Simulation summary

Task: estimate the PBEsol result for CaFeTeO6 (space group P312).
Answer: largest spin moment on one atom 1.629 μB

Q: What does r2SCAN give for Y3MnAl3SiGe (space group P-6) (remark: doubtful)?
A: The bulk modulus is 87 GPa.

Q: What does WC give for the (010) Ru2PtGa3 surface (space group Cmmm) (d_slab = 12.7 Å)?
A: The density of states within about 0.2 eV of the Fermi level is 0.455 states/eV per atom.

Q: What does HSE06 give for a film, in (100) orientation, of Ca2Ir2In (thickness t ≈ 10 Å (ordered-cell indices), Sr substitution at the outermost Ca sites)?
A: The density of states within about 0.2 eV of the Fermi level is 0.367 states/eV per atom.

Task: estimate the HSE06 result for the (110) V5Mo3 surface (space group P4/mmm) (d_slab = 6.4 Å).
Answer: work function 4.85 eV

Task: estimate the PBEsol result for Ga substituting for Ta in TaPd (space group P4/nmm) (1 in 16).
Answer: density of states within about 0.4 eV of the Fermi level 0.508 states/eV per atom

Task: estimate the HSE06 result for an Au substitutional on Cd (AuCd) in chalcopyrite CdSnP2 (space group I-42d) (on 1 of 8 sublattice sites).
Answer: calculated widest gap near the Fermi level 0.911 eV and calculated gap between filled and empty levels 0.000 eV
In experiments on undoped CdSnP2 (chalcopyrite, I-42d), the band gap is 1.17 eV (298 K, direct).

Q: What does HISS give for a Mg substitutional on vanadium (Mg(V)) in paramontroseite VO2 (space group Pnma) (on 1 of 8 sublattice sites)?
A: The net spin moment of the cell is 5 μB and the largest spin moment on one atom is 0.870 μB.

Task: estimate the r2SCAN result for a Cu substitutional on Zn (CuZn) (site 4 of 5) in MgZn5S4Se2 (space group Cm) (on 1 of 10 sublattice sites).
Answer: lattice constant a 20.36 Å, lattice constant b 3.854 Å, lattice constant c 6.404 Å, mean distance from the doped site to its 4 nearest neighbours 2.355 Å and change in volume per atom -0.911 %

Task: estimate the PBEsol result for ordered Y2Fe2In0.5Ga0.5 (space group C2/m).
Answer: longitudinal speed of sound in a polycrystal 4.696 km/s, transverse speed of sound in a polycrystal 2.497 km/s and elastic Debye temperature 309.2 K

Task: estimate the PBEsol result for Ag5Cu (space group Amm2).
Answer: density of states within about 0.4 eV of the Fermi level 0.281 states/eV per atom

Task: estimate the r2SCAN result for a Se substitutional on Br (SeBr) in Rb2PtBr2I4 (space group I4/mmm) (on 1 of 8 sublattice sites).
Answer: net spin moment of the cell 1 μB and largest spin moment on one atom 0.520 μB

Q: What does r2SCAN give for a neutral Mn self-interstitial (Mn(i)) in TlMnAsI6 (space group P312) (27-atom supercell, elemental reference states)?
A: The formation energy is -0.62 eV.

Q: What does PBEsol give for a neutral N self-interstitial (N(i)) in Ti6CN (space group P-31c) (48-atom supercell, elemental reference states)?
A: The formation energy is -4.21 eV.

Task: estimate the r2SCAN result for monoclinic Ba2CoSi2O7.
Answer: largest spin moment on one atom 2.549 μB

Task: estimate the SOGGA result for a film, in (10-10) orientation, of AuCu5 (~12 Å thick ({11-20} of the parent hexagonal lattice), outermost Cu replaced by Ag).
Answer: work function 4.23 eV